Calculated properties

rhombohedral Al3 S6 Y1 [No. 146] | r2SCANh | net spin moment 0.00 Bohr magnetons per atom
rhombohedral Cd1 F6 Mg3 O2 [No. 148], (011̄2)-oriented surface | r2SCAN+rVV10 | E_surf 0.87 J m-2
Hf6Pb4B3 [R-3m] | DFT-r2SCAN | incompressibility 104 GPa
orthorhombic Ag2 Au5 Cu1 Pt4 [No. 38] | DFT-r2SCAN | theoretical density 17.41 g/cm3 | formation energy ΔEcp relative to the most competing phases 92 meV atom⁻¹ | E_coh 4.12 eV/atom | density of states at the Fermi level 0.42 per eV per atom
monoclinic Ac1 O4 Ta1 [No. 13], (0 1 0)-oriented surface | r2SCAN+rVV10 | E_surf 0.86 J m-2
tetragonal Ca2 Cd1 Mg1 S4 [No. 123] | DFT-r2SCAN | ε∞ (r2SCAN) 5.70
tetragonal Al2 As2 Be1 Te2 Zn1 [No. 113], (0 0 1)-oriented surface | DFT-r2SCAN | valence band maximum below the vacuum level 5.64 eV
monoclinic Hf1 O6 Sr2 Ta1 [No. 14], (1 0 0)-oriented surface | DFT-r2SCAN | E_surf 1.31 J m-2
L12 HfPt3 [Pm-3m] | DFT-r2SCAN | shear modulus G 119 GPa | modulus of elasticity in tension 309 GPa
orthorhombic Al3 In3 S8 Si1 [No. 16] | r2SCAN+rVV10 (remark: with most of the surface rearranged) | surface energy weighted by Wulff facet area fractions 0.35 J m-2 | percentage area of the main crystallographic form in the equilibrium habit 52 % | flatness of the Wulff construction 1.3 | elongation of the crystal's equilibrium form 3.13 | sphericity (Wulff construction) 0.76 | 5 nm particle formation energy -0.853 eV/atom
Ni8Zn2N3 [Cmmm] | DFT-r2SCAN | V/N 10.1 Å3/atom
orthorhombic B1 N1 Ti2 [No. 63], (0 1 0)-oriented surface, slab: large | RPBE | ΔE_H (RPBE) -0.55 eV
orthorhombic Ba1 Ge1 La3 N2 [No. 63], (1 3 0)-oriented surface | DFT-r2SCAN | E_surf 0.54 J m-2
orthorhombic silicon disulfide [No. 72] | HSE06+D3 | net spin moment 0.00 Bohr magnetons per atom
monoclinic C1 Ta1 Zr1 [No. 12] | DFT-r2SCAN | elongation of the crystal's equilibrium form 1.03 | flatness of the Wulff construction 1.09 | percentage area of the main crystallographic form in the equilibrium habit 41 % | surface energy weighted by Wulff facet area fractions 2.29 J m-2 | 5 nm particle formation energy -0.366 eV/atom | sphericity (Wulff construction) 0.90
monoclinic V₂O₅·3H₂O [No. 5], (0 0 1)-oriented surface | HSE06, with the vacuum from r2SCAN+rVV10 | E_vac − E_CBM (HSE06, most stable face) 6.36 eV
orthorhombic Ge1 Mn1 Ti1 [No. 62], O at an interstitial site | DFT-r2SCAN | single-atom oxygen binding energy in the host 2.25 eV | ΔV_rel(O_i) 9.5 Å3 | total magnetic moment of the cell with one extra O atom relative to the pristine cell 0.14 μ_B
rhombohedral Al1 Be3 N3 [No. 148] | DFT-r2SCAN | formation energy per atom -1.20 eV/atom
rhombohedral F24 Mo1 P7 Pt2 [No. 160], (0001)-oriented surface | r2SCAN+rVV10 | E_surf 0.13 J m-2
orthorhombic C2 Si1 Ti4 [No. 63] | DFT-r2SCAN | V/N 12.7 Å3/atom
monoclinic TiO₂ (titanium dioxide) [No. 12] | DFT-HSE06 | formation energy per atom -3.15 eV/atom; vs experiment: TiO2 (rutile, P42/mnm): formation enthalpy -218 kcal/mol
trigonal Ga2 K1 Pt1 [No. 164] | r2SCAN+rVV10 | formation energy per atom -0.46 eV/atom
monoclinic Nd2 Os3 Si9 Sr1 [No. 8], (3 1 1)-oriented surface | DFT-r2SCAN | E_surf 1.45 J m-2
monoclinic Cu1 Li1 Lu2 Se4 [No. 14], (1 1 0)-oriented surface | DFT-r2SCAN | E_surf 0.54 J m-2
monoclinic Ba1 Fe1 Hf1 La1 O6 [No. 7] | DFT-HSE06 | theoretical minimum direct energy gap 3.75 eV | theoretical density 7.61 g/cm3 | formation energy ΔEcp relative to the most competing phases 37 meV atom⁻¹
cubic Ag1 Cl1 S4 Zn4 [No. 198] | r2SCAN+rVV10 | V/N 19.9 Å3/atom
LiGaAlSbO6 [Pna21] | DFT-r2SCAN | theoretical density 5.21 g/cm3 | formation energy ΔEcp relative to the most competing phases 53 meV atom⁻¹ | E_coh 4.99 eV/atom
hexagonal Ar1 Xe35 [No. 187] | rev-vdW-DF2 | formation energy per atom -0.16 eV/atom
orthorhombic Lu1 O3 Pr1 [No. 62] | DFT-r2SCAN | V/N 14.5 Å3/atom
orthorhombic Ge8 Ru15 Ti9 [No. 38] | DFT-r2SCAN | maximum on-site magnetic moment 1.10 μ_B | magnetisation μ0M 0.00 T | spin polarization ratio at the Fermi energy (absolute value) 0.00 % | energy change from FM to the most stable non-FM ordering -13 meV per magnetic atom
triclinic Br7 Cl24 I12 Na1 Sb4 [No. 1] | rev-vdW-DF2 | net spin moment 0.00 Bohr magnetons per atom
orthorhombic C1 Sr6 [No. 62] | r2SCAN+D3 | theoretical density 2.79 g/cm3 | formation energy ΔEcp relative to the most competing phases 168 meV atom⁻¹ | density of states at the Fermi level 0.75 per eV per atom